Simulation summary

When the band of the bend of OH bonded to Hf and Si (one mode per cell) at the reacting site before the step O-H* + O-Hf(OH)3* → (O)2Hf(OH)2* + H2O (earlier: HfCl4 binds at O-H and loses Cl as HCl, then H2O replaces the grafted group's Cl with OH, releasing HCl (three times)) on amorphous SiO2 with 4.1 OH/nm² (1.5 nm² cell) is calculated with PBEsol (remark: not checked against measurements; one small patch, and a learned potential made the glass; rough, from few k-points), the absolute IR intensity A per cell (E ∥ surface, both directions summed) is 74 km/mol.